DFT results

NaSn5 [P-421m], 119Sn Mössbauer spectrum
functional: r²SCAN
mean isomer shift against CaSnO3 or SnO2: 2.25 mm/s